DFT results

Q: What does DFT (r2SCAN) give for InGaSnO5 [P2/m, no. 10]?
A: The conduction-band effective mass along b is 0.23 mₑ, the electron effective mass me* at 3° to [101] is 0.27 mₑ and the electron effective mass me* at 2° to [10−1] is 0.28 mₑ.